{"compound": "Ga4Al2PBi5", "space_group": "R3", "method": "PET-OMat-S (machine-learned potential)", "bulk modulus [GPa]": 39}
{"compound": "Ba4AgAuO4F2", "space_group": "C2/m", "method": "DFT (r2SCAN)", "bulk modulus [GPa]": 49}
{"compound": "Sc3Ag3Te2Se4", "space_group": "C2/m", "method": "PET-MAD-S 1.6+D3(BJ) (machine-learned potential)", "bulk modulus [GPa]": 65}
{"compound": "Mg6Sn2O", "space_group": "P-3m1", "method": "SevenNet-l3i5 (machine-learned potential)", "bulk modulus [GPa]": 65}
{"compound": "KSr2RuO5", "space_group": "Immm", "method": "MACE-MPA-0 (machine-learned potential)", "remark": "not the ground state", "bulk modulus [GPa]": 85}
{"compound": "ScCuIn", "space_group": "P-62m", "method": "DFT-PBEsol", "bulk modulus [GPa]": 96}
{"compound": "PS2", "space_group": "P-3m1", "method": "rev-vdW-DF2", "bulk modulus [GPa]": 48}
{"compound": "YSc3Al4", "space_group": "Im-3m", "method": "DFT-PBEsol", "bulk modulus [GPa]": 76}
{"compound": "Nb12Mo3W", "space_group": "I4/mmm", "method": "SevenNet-l3i5 (machine-learned potential)", "bulk modulus [GPa]": 199}
{"compound": "GaAl2P2As", "space_group": "I-4m2", "method": "PET-OMat-S (machine-learned potential)", "bulk modulus [GPa]": 74}
{"compound": "Hf4CuZn3", "space_group": "P4/mmm", "method": "DFT-PBEsol", "bulk modulus [GPa]": 130}
{"compound": "In2Ga6As3PSb4", "space_group": "Fmm2", "method": "PET-OMat-S (machine-learned potential)", "bulk modulus [GPa]": 49}
{"compound": "Ni2Cu3Al3", "space_group": "P-62m", "method": "DFT-PBEsol", "bulk modulus [GPa]": 152}
{"compound": "CsKMnCl4Br2", "space_group": "I-4m2", "method": "MACE-MPA-0 (machine-learned potential)", "bulk modulus [GPa]": 8}
{"compound": "Ba3MgGe2", "space_group": "Ibam", "method": "DFT-PBEsol", "bulk modulus [GPa]": 26}
{"compound": "HgMgSe2", "space_group": "I-42d", "method": "DFT (r2SCAN)", "bulk modulus [GPa]": 49}